Simulation summary

formula & space group & functional & result & experiment \\
\hline
calcium zinc nitride CaZn$_2$N$_2$ & P$\bar{3}$m1, no. 164 & r²SCAN+rVV10 & ρ 5.43 g/cm3; formation energy with respect to competing phases -110 meV per atom; atomization energy per atom 3.63 eV/atom & - \\
ordered Sb$_2$Te$_{1.5}$Se$_{1.5}$ & R3m, no. 160 & r²SCAN+D4 & ρ 6.07 g/cm3; formation energy with respect to competing phases 5 meV per atom & - \\
copper tin antimonide CuSn$_2$Sb$_3$ & P3m1, no. 156 & r²SCAN+rVV10 & ρ 6.70 g/cm3; formation energy with respect to competing phases 104 meV per atom; atomization energy per atom 3.15 eV/atom; N(E$_F$) 0.46 per eV per atom & - \\
intermetallic DyNiGa$_4$ & Cmcm, no. 63 & r2SCAN meta-GGA & ρ 8.29 g/cm3; formation energy with respect to competing phases -1 meV per atom; N(E$_F$) 0.30 per eV per atom & - \\
Y5Co19P12 & P-62m & r2SCAN meta-GGA & ρ 7.15 g/cm3; formation energy with respect to competing phases 1 meV per atom; atomization energy per atom 5.03 eV/atom; N(E$_F$) 0.32 per eV per atom & - \\
scandium zirconium oxide Sc$_6$Zr$_2$O & C2/m, no. 12 & r2SCAN meta-GGA & ρ 4.05 g/cm3; formation energy with respect to competing phases 60 meV per atom; atomization energy per atom 4.92 eV/atom; N(E$_F$) 1.09 per eV per atom & - \\
B20 CoSi & - & r2SCAN meta-GGA & ρ 6.86 g/cm3; formation energy with respect to competing phases -104 meV per atom; atomization energy per atom 5.18 eV/atom; N(E$_F$) 0.14 per eV per atom & density = 6.571 g/cm³ (FeSi type, X-ray) \\
ordered KTe$_{0.5}$Se$_{1.5}$ & P2$_1$/c, no. 14 & r²SCAN+rVV10 & ρ 3.55 g/cm3; formation energy with respect to competing phases 8 meV per atom; atomization energy per atom 2.91 eV/atom & - \\
AuPb3 & Pm-3m & r2SCAN meta-GGA & ρ 12.52 g/cm3; formation energy with respect to competing phases 118 meV per atom; atomization energy per atom 2.92 eV/atom; N(E$_F$) 0.49 per eV per atom & AuPb3 (tetragonal, I-42m): density = 12.8 g/cm³ \\
RbAsF$_6$ & R$\bar{3}$, no. 148 & r²SCAN+rVV10 & ρ 3.97 g/cm3; atomization energy per atom 3.81 eV/atom & - \\
AgAlO2 & P63/mmc & r2SCAN meta-GGA & ρ 6.28 g/cm3; formation energy with respect to competing phases -59 meV per atom & - \\
platinum boride Pt$_5$B$_2$ & C2/c, no. 15 & r2SCAN meta-GGA & ρ 18.24 g/cm3; formation energy with respect to competing phases 72 meV per atom; atomization energy per atom 5.99 eV/atom; N(E$_F$) 0.31 per eV per atom & - \\
SmN & Fm-3m & r2SCAN meta-GGA & ρ 8.42 g/cm3; formation energy with respect to competing phases -288 meV per atom & density = 8.494 g/cm³ (X-ray) \\
Sc2TeSe2 & Immm & r2SCAN meta-GGA & ρ 4.61 g/cm3; formation energy with respect to competing phases 28 meV per atom; atomization energy per atom 4.84 eV/atom & - \\
intermetallic Ca$_2$ZnGa$_7$ & C2, no. 5 & r2SCAN meta-GGA & ρ 5.41 g/cm3; formation energy with respect to competing phases -1 meV per atom; atomization energy per atom 2.98 eV/atom; N(E$_F$) 0.17 per eV per atom & - \\
Sc$_2$SeO$_6$ & P2$_1$2$_1$2$_1$, no. 19 & r2SCAN meta-GGA & ρ 4.58 g/cm3; formation energy with respect to competing phases 40 meV per atom; atomization energy per atom 5.50 eV/atom & - \\